First-principles data

| crystal | space group | method | energy of formation [eV per atom] |
|---|---|---|---|
| Ga3Ge2PtScY2 | Amm2 | r2SCAN meta-GGA | -0.9 |